Computed values

crystal & symmetry & case & theory & result \\
\hline
V6SnGe & Pm-3 & Si substituting for Ge, 1 in 4 & DFT-PBEsol & D(E) averaged from about 0.4 eV below to about 0.4 eV above E_F 1.276 states/eV per atom \\
Ba2TaRuO6 & P4/mmm & P substituting for O (next to 2 Ta), 1 in 24 & DFT (LDA) & D(E) averaged from about 0.4 eV below to about 0.4 eV above E_F 0.388 states/eV per atom; DOS spin polarization near E_F -7.37 %; net spin magnetization integrated over the cell 1.636 μ_B; highest spin moment of any atom 0.289 μ_B \\